crystal; system; functional; remark; nuclear quadrupole coupling constant C_Q of ¹⁷O [MHz]
InGaZnO4 in the amorphous phase; O atom (bonded to 1 In, 1 Ga and 1 Zn at 1.86 to 2.10 Å), quenched sample no. 1, free of defects; HSE06 on r²SCAN geometries; "such values missed their lab check; a learned potential made the glass"; 4.51